amorphous SiO<sub>2</sub> with 4.1 OH per 100 Å² of surface, Mo(CO)6 adsorbed on a full inhibitor layer of bis(dimethylamino)dimethylsilane (bound by SiMe2(NMe2)2 + H* → SiC4H12N* + C2H7N; 2.1 per nm²), less one molecule per cell,, 1.45 nm² surface unit cell / rev-vdW-DF2//r2SCAN+rVV10 (remark: not checked against measurements; one patch of a glass that a learned potential made; the reference layer relaxed to a lower form; the slab has a lower form) / adsorption energy for molecular (undissociated) adsorption, negative if favorable: -0.50 eV
amorphous Si3N4 with 4.3 NH2 and 4.3 NH per nm², tricarbonyl(1,3-cyclohexadiene)ruthenium adsorbed, 1.16 nm² cell / HSE06-D3(BJ)//r2SCAN+rVV10 (remark: not checked against measurements; one patch of a glass that a learned potential made; the slab has a lower form) / adsorption energy for molecular (undissociated) adsorption, negative if favorable: -0.90 eV
amorphous Al2O3 with 7.2 OH per nm², W(CO)6 adsorbed on a full inhibitor layer of (dimethylamino)trimethylsilane (bound by SiMe3(NMe2) + H* → SiC3H9* + C2H7N; 2.7 per nm²), less one molecule per cell,, 1.11 nm² cell / optB88-vdW//r2SCAN+rVV10 (remark: not checked against measurements; one patch of a glass that a learned potential made; the slab has a lower form) / adsorption energy for molecular (undissociated) adsorption, negative if favorable: -0.86 eV
clean ruthenium (0001) surface, triethylaluminium adsorbed on a full inhibitor layer of aniline (bound by aniline → C6H6N* + ½ H2; 1.9 per nm²), 1.57 nm² surface unit cell / r2SCAN+rVV10 (remark: not checked against measurements) / adsorption energy for molecular (undissociated) adsorption, negative if favorable: -1.88 eV
clean tungsten (110) surface, Mo(CO)6 adsorbed on a full inhibitor layer of bis(dimethylamino)dimethylsilane (bound by SiMe2(NMe2)2 → SiC4H12N* + C2H6N*; 1.3 per nm²), less one molecule per cell,, 1.48 nm² surface unit cell / optB88-vdW//r2SCAN+rVV10 (remark: not checked against measurements; the adsorbed molecule has taken so much charge that it has all but reacted) / adsorption energy for molecular (undissociated) adsorption, negative if favorable: -4.32 eV